Simulation summary

1. TcMnOs6 (P-6m2): r2SCAN shear elastic modulus 224 GPa, E 557 GPa
2. Ca₂Bi₂(PO₄)₃Cl (#1): r2SCAN shear elastic modulus 34 GPa, E 86 GPa